When free carriers (electrons) in tetragonal MgHg4S5 (space group I-4m2, No. 119) is calculated with r2SCAN + SOC (remark: The undoped crystal's own electrons and holes change the coefficient by 10 μV/K or more up to 10¹⁸ per cm³ at 600 K and up to 10¹⁸ at 900 K, and the second set's often at heavier doping and lower temperature too. Those values hang on the gap, and on giving electrons and holes the same relaxation time. r2SCAN usually makes a gap too narrow. HSE06 gives these bands a gap of 0.94 eV), the thermoelectric power at 900 K and a carrier density of 1e+18 cm⁻³ is -183 μV/K, the thermoelectric power at 900 K and a carrier density of 1e+19 cm⁻³ is -157 μV/K and the thermoelectric power at 900 K and a carrier density of 1e+20 cm⁻³ is -61 μV/K. We ran HSE06 + SOC on free carriers (electrons) in monoclinic InGa2AlS6 (space group C2/c, No. 15) and found that its thermoelectric power at 900 K and a carrier density of 1e+18 cm⁻³ is -548 μV/K, its thermoelectric power at 900 K and a carrier density of 1e+19 cm⁻³ is -356 μV/K, its thermoelectric power at 900 K and a carrier density of 1e+20 cm⁻³ is -196 μV/K and its thermoelectric power at 900 K and a carrier density of 1e+21 cm⁻³ is -73 μV/K. When holes in BaSrAg2S2F2 (space group P4mm) is calculated with HSE06 + SOC, the thermoelectric power at 900 K and a carrier density of 1e+18 cm⁻³ is 732 μV/K, the thermoelectric power at 900 K and a carrier density of 1e+19 cm⁻³ is 534 μV/K, the thermoelectric power at 900 K and a carrier density of 1e+20 cm⁻³ is 335 μV/K and the thermoelectric power at 900 K and a carrier density of 1e+21 cm⁻³ is 140 μV/K. When free carriers (electrons) in orthorhombic Ba2MgBi2 (space group Ibam, No. 72) is calculated with r2SCAN + SOC (remark: The undoped crystal's own electrons and holes change the coefficient by 10 μV/K or more up to 10¹⁸ per cm³ at 600 K and up to 10¹⁹ at 900 K, and the second set's often at heavier doping and lower temperature too. Those values hang on the gap, and on giving electrons and holes the same relaxation time. r2SCAN usually makes a gap too narrow. HSE06 gives these bands a gap of 0.51 eV), the thermoelectric power at 900 K and a carrier density of 1e+18 cm⁻³ is -35 μV/K, the thermoelectric power at 900 K and a carrier density of 1e+19 cm⁻³ is -212 μV/K, the thermoelectric power at 900 K and a carrier density of 1e+20 cm⁻³ is -266 μV/K and the thermoelectric power at 900 K and a carrier density of 1e+21 cm⁻³ is -119 μV/K. When free carriers (electrons) in triclinic RbC2N7O6 (space group P-1, No. 2) is calculated with r2SCAN + SOC (remark: The electrons are so heavy that they may hop rather than move in bands, which the calculation assumes), the thermoelectric power at 900 K and a carrier density of 1e+18 cm⁻³ is -810 μV/K, the thermoelectric power at 900 K and a carrier density of 1e+19 cm⁻³ is -611 μV/K, the thermoelectric power at 900 K and a carrier density of 1e+20 cm⁻³ is -413 μV/K and the thermoelectric power at 900 K and a carrier density of 1e+21 cm⁻³ is -215 μV/K. We ran HSE06 + SOC on electrons in LaY3S6 (space group P21/m) and found that its thermoelectric power at 900 K and a carrier density of 1e+18 cm⁻³ is -587 μV/K, its thermoelectric power at 900 K and a carrier density of 1e+19 cm⁻³ is -389 μV/K, its thermoelectric power at 900 K and a carrier density of 1e+20 cm⁻³ is -197 μV/K and its thermoelectric power at 900 K and a carrier density of 1e+21 cm⁻³ is -52 μV/K. When free carriers (electrons) in κ-aluminium trifluoride is calculated with r2SCAN + SOC, the thermoelectric power at 900 K and a carrier density of 1e+18 cm⁻³ is -564 μV/K, the thermoelectric power at 900 K and a carrier density of 1e+19 cm⁻³ is -367 μV/K and the thermoelectric power at 900 K and a carrier density of 1e+20 cm⁻³ is -182 μV/K. We ran r2SCAN + SOC on valence-band holes in monoclinic lead zirconate titanate 50/50 (space group Cm, No. 8) and found that its thermoelectric power at 900 K and a carrier density of 1e+18 cm⁻³ is 663 μV/K, its thermoelectric power at 900 K and a carrier density of 1e+19 cm⁻³ is 466 μV/K, its thermoelectric power at 900 K and a carrier density of 1e+20 cm⁻³ is 282 μV/K and its thermoelectric power at 900 K and a carrier density of 1e+21 cm⁻³ is 145 μV/K. We ran r2SCAN + SOC on valence-band holes in triclinic C10H12CdN4O4 (space group P-1, No. 2) (remark: The holes are so heavy that they may hop rather than move in bands, which the calculation assumes) and found that its thermoelectric power at 900 K and a carrier density of 1e+18 cm⁻³ is 902 μV/K, its thermoelectric power at 900 K and a carrier density of 1e+19 cm⁻³ is 704 μV/K, its thermoelectric power at 900 K and a carrier density of 1e+20 cm⁻³ is 506 μV/K and its thermoelectric power at 900 K and a carrier density of 1e+21 cm⁻³ is 310 μV/K. When holes in TlHP2O7 (space group P21/c) is calculated with r2SCAN + SOC (remark: The holes are so heavy that they may hop rather than move in bands, which the calculation assumes), the thermoelectric power at 900 K and a carrier density of 1e+18 cm⁻³ is 819 μV/K, the thermoelectric power at 900 K and a carrier density of 1e+19 cm⁻³ is 621 μV/K, the thermoelectric power at 900 K and a carrier density of 1e+20 cm⁻³ is 422 μV/K and the thermoelectric power at 900 K and a carrier density of 1e+21 cm⁻³ is 220 μV/K. When free carriers (electrons) in triclinic PbC4NH5S2 (space group P-1, No. 2) is calculated with r2SCAN + SOC, the thermoelectric power at 900 K and a carrier density of 1e+18 cm⁻³ is -740 μV/K, the thermoelectric power at 900 K and a carrier density of 1e+19 cm⁻³ is -542 μV/K, the thermoelectric power at 900 K and a carrier density of 1e+20 cm⁻³ is -343 μV/K and the thermoelectric power at 900 K and a carrier density of 1e+21 cm⁻³ is -141 μV/K. When valence-band holes in monoclinic K2Cu2GeS4 (space group P2/c, No. 13) is calculated with r2SCAN + SOC, the thermoelectric power at 900 K and a carrier density of 1e+18 cm⁻³ is 815 μV/K, the thermoelectric power at 900 K and a carrier density of 1e+19 cm⁻³ is 618 μV/K, the thermoelectric power at 900 K and a carrier density of 1e+20 cm⁻³ is 420 μV/K and the thermoelectric power at 900 K and a carrier density of 1e+21 cm⁻³ is 219 μV/K. We ran HSE06 + SOC on valence-band holes in hexagonal barium aluminum borate difluoride (space group P6_3/m, No. 176) (remark: The holes are so heavy that they may hop rather than move in bands, which the calculation assumes) and found that its thermoelectric power at 900 K and a carrier density of 1e+18 cm⁻³ is 882 μV/K, its thermoelectric power at 900 K and a carrier density of 1e+19 cm⁻³ is 684 μV/K, its thermoelectric power at 900 K and a carrier density of 1e+20 cm⁻³ is 485 μV/K and its thermoelectric power at 900 K and a carrier density of 1e+21 cm⁻³ is 286 μV/K. We ran r2SCAN + SOC on free carriers (electrons) in tetragonal MgHg3Se4 (space group I-42m, No. 121) (remark: The undoped crystal's own electrons and holes change the coefficient by 10 μV/K or more up to 10¹⁸ per cm³ at 600 K and up to 10¹⁸ at 900 K, and the second set's often at heavier doping and lower temperature too. Those values hang on the gap, and on giving electrons and holes the same relaxation time. r2SCAN usually makes a gap too narrow. HSE06 gives these bands a gap of 0.69 eV) and found that its thermoelectric power at 900 K and a carrier density of 1e+18 cm⁻³ is -130 μV/K and its thermoelectric power at 900 K and a carrier density of 1e+19 cm⁻³ is -124 μV/K. When valence-band holes in orthorhombic CsCp (space group Pnma, No. 62) is calculated with HSE06 + SOC (remark: The holes are so heavy that they may hop rather than move in bands, which the calculation assumes), the thermoelectric power at 900 K and a carrier density of 1e+18 cm⁻³ is 867 μV/K, the thermoelectric power at 900 K and a carrier density of 1e+19 cm⁻³ is 669 μV/K, the thermoelectric power at 900 K and a carrier density of 1e+20 cm⁻³ is 470 μV/K and the thermoelectric power at 900 K and a carrier density of 1e+21 cm⁻³ is 271 μV/K. We ran r2SCAN + SOC on free carriers (electrons) in tetragonal Hg2Cd3SeS4 (space group I-4m2, No. 119) (remark: The undoped crystal's own electrons and holes change the coefficient by 10 μV/K or more up to 10¹⁸ per cm³ at 900 K, and the second set's often at heavier doping and lower temperature too. Those values hang on the gap, and on giving electrons and holes the same relaxation time. r2SCAN usually makes a gap too narrow. HSE06 gives these bands a gap of 0.99 eV) and found that its thermoelectric power at 900 K and a carrier density of 1e+18 cm⁻³ is -233 μV/K, its thermoelectric power at 900 K and a carrier density of 1e+19 cm⁻³ is -166 μV/K and its thermoelectric power at 900 K and a carrier density of 1e+20 cm⁻³ is -59 μV/K.